Computed values

Rb2HfIBr5 in I4mm was studied in r2SCAN+D3(BJ), where its formation enthalpy equals -1.99 eV/atom.
Within DFT (r2SCAN), Cd5STe3Se in P1 is found to have an average volume per atom of 31.7 Å³ per atom.
ZnAc2O4 in I4/mmm was studied in hybrid DFT (HSE06), where its theoretical minimum direct band gap equals 4.356 eV, its GH equals 69.04 GPa, its Hill Young's modulus EH equals 178.8 GPa, its elastic modulus C11 equals 243.1 GPa, its elastic modulus C12 equals 87.08 GPa and its elastic modulus C13 equals 101.3 GPa.
Within DFT (r2SCAN), Cu2CdSnS2Se2 in C2 (+1.5% equibiaxial strain in (001)) is found to have a longest S bond length in the first coordination shell of 2.568 Å and a strain along the (001) plane normal of -1.670 %.
ZrSn in P4/mmm was studied in DFT-LDA, where its average volume per atom equals 21.1 Å³ per atom.
HgZn3Te4 in Pmm2 was studied in DFT (PBEsol), where its bulk modulus B equals 48 GPa.
Within HSE12s, Hf2ZrPt3Ni3Zn3 in Imm2 is found to have a theoretical band gap of 0.00 eV.
HfS3 in P21/m (-3% [010] uniaxial strain) was studied in optB88-vdW, where its energy relative to the unstrained structure equals 9.360 meV/atom and its applied uniaxial stress (σ > 0 for tension) equals -4.938 GPa.